Calculated properties

Measurements on unstrained BP (adamantine, F-43m) find a band gap of 2.0 eV (300 K). With PBE+D4, we obtain for zinc-blende BP (space group F-43m) (+3.38% shear strain between [110] and [001]) a theoretical electronic band gap of 0.97 eV.
Calculations on ScAlN2 (space group P3m1) ((0001)-plane biaxial strain: -1.2%) with HSE06 yield a theoretical electronic band gap of 4.42 eV.